At the MACE-MPA-0+D3(BJ) (machine-learned potential) level, Hf2Se3Te (Cm) (P3m1 order) shows an energy relative to the P21/m order of -2.991 meV/atom.
According to B3LYP, Pb5HgS3Te3 (P3m1, trigonal) has a calculated band gap of 1.07 eV.
At the PBE level, cubic perovskite YAlO3 (Pm-3m, cubic) (on the lattice of InAlO3) shows a calculated smallest direct gap of 3.441 eV.
At the GFN1-xTB (tight binding) level, Ga3AlP3Sb (P3m1, trigonal) (-1.5% biaxial strain in the (10-10) plane) shows a volume of 22.9 Å³/atom.
At the SevenNet-l3i5 (machine-learned potential) level, Ca2ZrVS6 (P-3m1, trigonal) shows a lowest optical phonon at the zone centre (negative if imaginary) of -132.3 cm⁻¹.
According to PET-OMat-S (machine-learned potential), LiAuPbAl (F-43m, cubic) has an energy of formation of -0.04 eV/atom.
At the PBEsol level, SiGe3 (P-4m2, tetragonal) (+2.4% biaxial strain in the (001) plane) shows a lowest optical phonon at the zone centre (negative if imaginary) of 83.01 cm⁻¹.
At the PBEsol level, Hf4PtSi3 (Pm, monoclinic) shows a density of states within about 0.2 eV of the Fermi level of 0.585 states/eV per atom.
According to PBE, Ca3P4 (Fdd2, orthorhombic) has a lowest optical phonon at the zone centre (negative if imaginary) of 99.29 cm⁻¹.
At the MACE-MPA-0 (machine-learned potential) level, TiSiO4 (P2) (remark: without LO-TO splitting) shows a top optical phonon of 1045 cm-1.
According to SevenNet-l3i5 (machine-learned potential), Ta2GeC (P3m1, trigonal) has an energy of formation of 0.04 eV/atom.
At the PET-OMat-S (machine-learned potential) level, MgY2SnS6 (P-6m2) shows an energy of formation of -1.28 eV/atom.